compound	symmetry	functional	formation energy from the elements [eV/atom]
La₃RuTl	P6₃/m, no. 176	r²SCAN	-0.46
Ta6Nb3Ru	P21/m	r²SCAN	-0.12
Ag₂ScAlO₄	P3̄m1, no. 164	r²SCAN	-2.27
Mn4Ir7Ge6	Im-3m	r²SCAN	-0.36
TlVBr4	C2/m	r²SCAN+U+rVV10	-0.97
Ca₂Au₆Sb	P3̄m1, no. 164	r²SCAN	-0.56
BaNdCuO₂(BO₃)	P4bm, no. 100	r²SCAN+U	-2.79
KNaWO₂F₄	P4/nmm, no. 129	r²SCAN	-2.71
LaPt₃Sb	I4mm, no. 107	r²SCAN	-0.88
Sr₂Co₃RuGe₄	P4̄m2, no. 115	r²SCAN	-0.40
CaYPd5Ge2	P4/mmm	r²SCAN	-0.75
Sr2(BO3)Br	P-3m1	r²SCAN	-2.97